Calculated properties

crystal; symmetry; system; experimental value; functional; remark; result
KHF2; C2/m, No. 12; fixed TlHF2 cell; -; HSE06; -; theoretical E_gap 8.2 eV
Co2O3; Ia-3; -; -; PBEsol; without LO-TO splitting; maximum zone-center phonon frequency (no LO-TO splitting) 696 cm-1
HfSi3C4; Amm2, No. 38; Amm2-ordered; -; M06-HF; -; median of the energy distribution of optical transitions 11.71 eV
K2AcBiSe4; P2/m, No. 10; -; -; PBEsol; doubtful; hole effective mass (harmonic mean over directions) 0.929 m_0
HfPdFeGa; F-43m, No. 216; -; -; PBEsol; not the ground state; lowest zone-centre optic mode frequency (negative when imaginary) 167.1 cm-1
Cd3S2Te; Cc, No. 9; -; -; MACE-MPA-0+D3(BJ) (machine-learned potential); -; energy relative to the ordered Imm2 structure -0.538 meV/atom
Pt7Co4; P-1, No. 2; -; -; PET-OMat-S (machine-learned potential); -; V/N 14 A^3/atom
chalcopyrite CdGeP2; -; -; band gap 1.8 eV (chalcopyrite, 298 K); SCAN0; -; theoretical smallest valence-to-conduction band gap at the same k-point 2.628 eV
ScCr2Ge2; I4/mmm; -; -; PBEsol+U; -; magnetization M 0.0 Bohr magnetons per atom
SiSb4S7; P-3m1, No. 164; -; -; LDA; -; theoretical smallest valence-to-conduction band gap at the same k-point 0.319 eV
CdSn2Se3; I4/mmm, No. 139; -; -; PBEsol; -; V/N 25 A^3/atom
AgH4C2N3Se2; P21/c; -; -; GW (G0W0 from PBEsol); -; theoretical smallest valence-to-conduction band gap at the same k-point 3.283 eV